crystal, space group, theory, volume per atom [A^3/atom]
Zr3NbAl2C2, P3m1, r2SCAN+D3(BJ), 16.4